Q: What does GAM give for LiIrSe2 (P-3m1)?
A: The volume is 19.2 Å³/atom.

Q: What does HSE06 give for BiNa2Cs (Pmmn) (at p = 1.5 GPa)?
A: The density is 5.019 g/cm³, the mean distance to the nearest neighbour is 3.464 Å, the shortest distance from Cs to its first shell of neighbours is 3.466 Å, the longest distance from Cs to its first shell of neighbours is 5.657 Å and the change in volume is -22.46 %.

Task: estimate the r²SCAN result for L12 Pd3Cr (Pm-3m) (-0.5% strain applied along the [001] axis).
Answer: density 10.45 g/cm³, mean distance to the nearest neighbour 2.749 Å, shortest distance from Pd to its first shell of neighbours 2.749 Å, longest distance from Pd to its first shell of neighbours 2.759 Å and mean transverse strain 0.204 %

Task: estimate the AM05 result for Al3As2N (Cmc21).
Answer: calculated band gap 1.59 eV